First-principles data

Ga-substituted Pbca HfO2 (antipolar orthorhombic), Ga/(all cations) = 18.8%, compensating O vacancy site fraction = 4.69%, fully relaxed, single Hf26Ga6O61 SQS by r2SCAN+rVV10 (remark: not checked against measurements) → shortest axis of the pseudocubic unit cell 4.979 Å, intermediate edge length of the pseudocubic cell 5.025 Å, long-axis lattice parameter of the pseudocubic cell 5.160 Å
ZrO2, tetragonal, S.G. P42/nmc, 3.12% of cation sites occupied by C, fully relaxed, single Zr31CO64 SQS by GGA-PBEsol (remark: not checked against measurements) → shortest axis of the pseudocubic unit cell 5.074 Å, intermediate edge length of the pseudocubic cell 5.074 Å, long-axis lattice parameter of the pseudocubic cell 5.170 Å
tetragonal (P42/nmc) ZrO2 co-doped with Gd on 12.5% and Ge on 6.25% of the cation sites, with compensating vacancies on 3.12% of the O sites, fully relaxed, single Zr26Gd4Ge2O62 SQS by GGA-PBEsol (remark: not checked against measurements) → shortest axis of the pseudocubic unit cell 5.097 Å, intermediate edge length of the pseudocubic cell 5.140 Å, long-axis lattice parameter of the pseudocubic cell 5.151 Å
tetragonal (P42/nmc) HfO2:Be with Be at a cation-site fraction of 3.12% and compensating V_O at an O-site fraction of 1.56%, fully relaxed, single Hf31BeO63 SQS by DFT-LDA (remark: not checked against measurements; the tetragonal cell is distorted, and is tetragonal only on average) → shortest axis of the pseudocubic unit cell 5.012 Å, intermediate edge length of the pseudocubic cell 5.014 Å, long-axis lattice parameter of the pseudocubic cell 5.098 Å
tetragonal (P42/nmc) HfO2 with Gd on 6.25% of the cation sites and Nb on 6.25% of the cation sites, stress-free, one quasi-random Hf28Gd2Nb2O64 cell by r²SCAN (remark: not checked against measurements; the tetragonal cell is distorted, and is tetragonal only on average) → shortest axis of the pseudocubic unit cell 5.085 Å, intermediate edge length of the pseudocubic cell 5.099 Å, long-axis lattice parameter of the pseudocubic cell 5.214 Å
O-deficient, Gd-doped monoclinic Hf0.5Zr0.5O2 (P21/c), 6.25% of cation sites holding Gd and 1.56% of O sites empty for charge neutrality, -1% biaxial strain relative to the polar phase's (001) plane, lowest-energy orientation for this phase, one Hf15Zr15Gd2O63 SQS cell by GGA-PBEsol (remark: not checked against measurements) → shortest axis of the pseudocubic unit cell 5.002 Å, intermediate edge length of the pseudocubic cell 5.207 Å, long-axis lattice parameter of the pseudocubic cell 5.350 Å
strontium-doped HfO2 in the polar Pca2_1 phase, Sr on 3.12% of cation sites with compensating V_O on 1.56% of O sites, -2% biaxial strain relative to the polar phase's (001) plane, lowest-energy orientation for this phase, one Hf31SrO63 SQS cell by GGA-PBEsol (remark: not checked against measurements) → shortest axis of the pseudocubic unit cell 4.922 Å, intermediate edge length of the pseudocubic cell 5.135 Å, long-axis lattice parameter of the pseudocubic cell 5.260 Å
Ga,F-codoped monoclinic Hf0.5Zr0.5O2 (P21/c) with Ga on 3.12% of cation sites and F on 1.56% of anion sites, fully relaxed, single Zr16Hf15GaO63F SQS by r²SCAN (remark: not checked against measurements) → shortest axis of the pseudocubic unit cell 5.133 Å, intermediate edge length of the pseudocubic cell 5.189 Å, long-axis lattice parameter of the pseudocubic cell 5.323 Å
O-deficient, Ga-doped monoclinic ZrO2 (P21/c), 12.5% of cation sites holding Ga and 3.12% of O sites empty for charge neutrality, +2% biaxial strain relative to the polar phase's (111) plane, lowest-energy orientation for this phase, one Zr28Ga4O62 SQS cell by GGA-PBEsol (remark: not checked against measurements) → shortest axis of the pseudocubic unit cell 4.937 Å, intermediate edge length of the pseudocubic cell 5.145 Å, long-axis lattice parameter of the pseudocubic cell 5.304 Å
cation-anion co-doped HfO2 (Gd on 3.12% of metal sites, F on 1.56% of anion sites) in the antipolar orthorhombic Pbca phase, fully relaxed, single Hf31GdO63F SQS by r²SCAN (remark: not checked against measurements) → shortest axis of the pseudocubic unit cell 5.020 Å, intermediate edge length of the pseudocubic cell 5.078 Å, long-axis lattice parameter of the pseudocubic cell 5.240 Å
o-HfO2 (Pbcn), polar-phase (001) in-plane lattice, ε_∥ = -1%, this phase in its lowest-energy epitaxial orientation by DFT-LDA (remark: not checked against measurements) → shortest axis of the pseudocubic unit cell 4.928 Å, intermediate edge length of the pseudocubic cell 5.131 Å, long-axis lattice parameter of the pseudocubic cell 5.615 Å
antipolar orthorhombic (Pbca) ZrO2 with Sc on 12.5% of the cation sites and Nb on 12.5% of the cation sites, stress-free, one quasi-random Zr24Sc4Nb4O64 cell by GGA-PBEsol (remark: not checked against measurements) → shortest axis of the pseudocubic unit cell 4.988 Å, intermediate edge length of the pseudocubic cell 5.047 Å, long-axis lattice parameter of the pseudocubic cell 5.219 Å
Ca-substituted Pbca HfO2 (antipolar orthorhombic), Ca/(all cations) = 3.12%, compensating O vacancy site fraction = 1.56%, +1% biaxial strain relative to the polar phase's (111) plane, lowest-energy orientation for this phase, one Hf31CaO63 SQS cell by r²SCAN (remark: not checked against measurements) → shortest axis of the pseudocubic unit cell 5.046 Å, intermediate edge length of the pseudocubic cell 5.099 Å, long-axis lattice parameter of the pseudocubic cell 5.268 Å
vacancy-compensated N-doped Hf0.5Zr0.5O2 (monoclinic, P21/c) with 3.12% N on anion sites and 1.56% vacancies on O sites, +2% biaxial strain relative to the polar phase's (001) plane, lowest-energy orientation for this phase, one Hf16Zr16O61N2 SQS cell by GGA-PBEsol (remark: not checked against measurements) → shortest axis of the pseudocubic unit cell 5.137 Å, intermediate edge length of the pseudocubic cell 5.137 Å, long-axis lattice parameter of the pseudocubic cell 5.343 Å
HfO2 (Pbcn, SG 60) with titanium at 25% of cation sites, fully relaxed, single Hf24Ti8O64 SQS by r2SCAN+rVV10 (remark: not checked against measurements) → shortest axis of the pseudocubic unit cell 4.820 Å, intermediate edge length of the pseudocubic cell 5.118 Å, long-axis lattice parameter of the pseudocubic cell 5.657 Å
tetragonal (P42/nmc) ZrO2 co-doped with La on 6.25% and Ti on 3.12% of the cation sites, with compensating vacancies on 1.56% of the O sites, fully relaxed, single Zr29La2TiO63 SQS by r²SCAN (remark: not checked against measurements) → shortest axis of the pseudocubic unit cell 5.131 Å, intermediate edge length of the pseudocubic cell 5.138 Å, long-axis lattice parameter of the pseudocubic cell 5.227 Å
tetragonal P42/nmc phase of Hf0.5Zr0.5O2 with Nb substituting on 12.5% of the cation sublattice, charge-balanced by vacancies on 3.12% of the cation sites, fully relaxed, single Zr14Hf13Nb4O64 SQS by DFT-LDA (remark: not checked against measurements; the tetragonal cell is distorted, and is tetragonal only on average) → shortest axis of the pseudocubic unit cell 5.012 Å, intermediate edge length of the pseudocubic cell 5.013 Å, long-axis lattice parameter of the pseudocubic cell 5.112 Å
O-deficient Sn-doped monoclinic Hf0.5Zr0.5O2 (P21/c), 6.25% of cations replaced by Sn and 3.12% of O sites vacant without charge compensation, fully relaxed, single Hf15Zr15Sn2O62 SQS by DFT-LDA (remark: not checked against measurements) → shortest axis of the pseudocubic unit cell 5.040 Å, intermediate edge length of the pseudocubic cell 5.160 Å, long-axis lattice parameter of the pseudocubic cell 5.230 Å
silicon-doped tetragonal HfO2 (P42/nmc) with 3.12% of cation sites taken by Si and 1.56% of O sites empty without charge compensation, fully relaxed, single Hf31SiO63 SQS by HSE (remark: not checked against measurements; the tetragonal cell is distorted, and is tetragonal only on average) → shortest axis of the pseudocubic unit cell 5.052 Å, intermediate edge length of the pseudocubic cell 5.072 Å, long-axis lattice parameter of the pseudocubic cell 5.196 Å
scandium-doped Hf0.5Zr0.5O2 in the polar Pca2_1 phase, Sc on 6.25% of cation sites with compensating V_O on 1.56% of O sites, +3% biaxial strain relative to the polar phase's (111) plane, lowest-energy orientation for this phase, one Hf15Zr15Sc2O63 SQS cell by r2SCAN+rVV10 (remark: not checked against measurements) → shortest axis of the pseudocubic unit cell 5.101 Å, intermediate edge length of the pseudocubic cell 5.124 Å, long-axis lattice parameter of the pseudocubic cell 5.307 Å
O-deficient, Mg-doped monoclinic HfO2 (P21/c), 3.12% of cation sites holding Mg and 1.56% of O sites empty for charge neutrality, -2% biaxial strain relative to the polar phase's (111) plane, lowest-energy orientation for this phase, one Hf31MgO63 SQS cell by GGA-PBEsol (remark: not checked against measurements; the monoclinic phase is strongly distorted) → shortest axis of the pseudocubic unit cell 5.019 Å, intermediate edge length of the pseudocubic cell 5.138 Å, long-axis lattice parameter of the pseudocubic cell 5.333 Å
O-deficient Si-doped monoclinic ZrO2 (P21/c), 3.12% of cations replaced by Si and 3.12% of O sites vacant without charge compensation, fully relaxed, single Zr31SiO62 SQS by r2SCAN+rVV10 (remark: not checked against measurements) → shortest axis of the pseudocubic unit cell 5.132 Å, intermediate edge length of the pseudocubic cell 5.209 Å, long-axis lattice parameter of the pseudocubic cell 5.297 Å
magnesium-doped ZrO2 in the polar Pca2_1 phase, Mg on 3.12% of cation sites with compensating V_O on 1.56% of O sites, +3% biaxial strain relative to the polar phase's (001) plane, lowest-energy orientation for this phase, one Zr31MgO63 SQS cell by GGA-PBEsol (remark: not checked against measurements) → shortest axis of the pseudocubic unit cell 4.958 Å, intermediate edge length of the pseudocubic cell 5.200 Å, long-axis lattice parameter of the pseudocubic cell 5.405 Å
Ce-doped antipolar orthorhombic Pbca ZrO2 with 6.25% of the cation sites occupied by Ce, -3% biaxial strain relative to the polar phase's (001) plane, lowest-energy orientation for this phase, one Zr30Ce2O64 SQS cell by r2SCAN+rVV10 (remark: not checked against measurements) → shortest axis of the pseudocubic unit cell 4.935 Å, intermediate edge length of the pseudocubic cell 5.130 Å, long-axis lattice parameter of the pseudocubic cell 5.325 Å